DFT results

Sn4TeS7 (R3m) (fixed Mo4TeS7 cell) was studied in rev-vdW-DF2, where its computed band gap equals 0.00 eV.
RuMo2 (I4/mmm) was studied in DFT-r2SCAN, where its computed band gap equals 0.00 eV.
CuIrC4 (Cmmm) was studied in DFT-HSE06, where its computed band gap equals 0.00 eV.
Within DFT-PBEsol, Pt3PdCo4 (P4mm) (spins ferromagnetic) is found to have a computed band gap of 0.00 eV.
CdAgCuGeSe2Te2 (P1) (+2% uniaxial deformation along [010], cell otherwise fixed) was studied in r²SCAN0, where its computed band gap equals 1.37 eV.
Within TPSS, AlZrHf (P6_3/mmc) is found to have a computed band gap of 0.00 eV.
Within HSE06+D3(BJ), Nb3TeBr7 (P3m1) is found to have a computed band gap of 1.53 eV.
Within evGW0@r²SCAN, Li4Rb3KTe4 (Fmm2) is found to have a computed band gap of 3.87 eV.
Al2ZnGeO6 (P-3m1) was studied in DFT (LDA), where its computed band gap equals 0.00 eV.
C8H6N2O2Se4 (P-1) (fixed C8H6N2O2S4 cell) was studied in rVV10, where its computed band gap equals 0.38 eV.
Within DFT-r2SCAN, RhCr2Ta3 (P4/mmm) (fixed Ta3Mo2Rh cell) is found to have a computed band gap of 0.00 eV.
Within OFR2, CsMnC3N3 (Fm-3m) (-2.25% uniaxial strain along [111], other dimensions held) is found to have a computed band gap of 0.00 eV.
Within MS-PBEl, SbInO3 (Pnma) is found to have a computed band gap of 1.96 eV.
Within DFT-HSE06, Ge2ZrSnO6 (Pm) is found to have a computed band gap of 3.63 eV.
Zn2Cd3Se3TeS (Cm) was studied in DFT (LDA) (remark: doubtful: the gap is so narrow that the bands may be crossed or inverted), where its computed band gap equals 0.14 eV.
Within SCAN+rVV10, CdAu2GeS3Se (Cm) is found to have a computed band gap of 0.53 eV.
Ag3Cd (P6_3/mmc) was studied in TPSS, where its computed band gap equals 0.00 eV.
Ta3NaRb2S9 (P-3m1) was studied in DFT-HSE06, where its computed band gap equals 0.00 eV.
Al2RuRh4Cr (P4/mmm) was studied in DFT (LDA), where its computed band gap equals 0.00 eV.
In5As2P2Sb (P1) (67% unlike-species pairs, P1 ordering) was studied in MS1, where its computed band gap equals 0.26 eV.
ZrSc4N5 (I4/m) (biaxial ε_∥ = -0.5%, (100) plane) was studied in DFT-HSE06, where its computed band gap equals 0.00 eV.
C8H12S4 (P-1) (P = 1 GPa) was studied in DD-RSH-CAM, where its computed band gap equals 4.08 eV.
Mg3Zn2CdS3Se3 (Cm) was studied in optB88-vdW, where its computed band gap equals 1.87 eV.
Within DFT-HSE06, SnSi7C2 (Imm2) is found to have a computed band gap of 0.00 eV.
Within DFT-HSE06, Ga2B2As3Sb (P3m1) (biaxial ε_∥ = -2%, (10-10) plane) is found to have a computed band gap of 0.00 eV.
Within DFT-PBEsol, La4GeAsTe2 (P2/m) (biaxial ε_∥ = -1%, (010) plane) is found to have a computed band gap of 0.00 eV.
Within HSE06+D3(BJ), In5SbSe9 (P31m) is found to have a computed band gap of 0.79 eV.
Within r²SCAN+D3(BJ), I2Br (C2) (uniaxial strain ∥ [100]: -0.5%) is found to have a computed band gap of 1.39 eV.
TaRuPd4 (F-43m) (on the lattice of TaRuNi4) was studied in HISS, where its computed band gap equals 0.00 eV.
CsGeH (P2_1/m) was studied in HSE03, where its computed band gap equals 0.78 eV.
Within DFT-HSE06, ZnCu2SiS4 (Pc) (uniaxial strain ∥ [100]: -1.5%) is found to have a computed band gap of 3.17 eV. Experiment gives unstrained ZnCu2SiS4 (α, orthorhombic) a band gap of 3.04 eV.
Within DFT-PBEsol, PbBi2O6 (P-31m) is found to have a computed band gap of 0.38 eV. As measured, it has a band gap of 1.92 eV (PbSb2O6 type).